## orthorhombic HfZr₂VN₄ (Pmm2)
SevenNet-l3i5 (machine-learned potential) results
bulk modulus B: 252 GPa

## trigonal Ga₂BSb₃ (P3m1)
DFT-PBEsol results
bulk modulus B: 63 GPa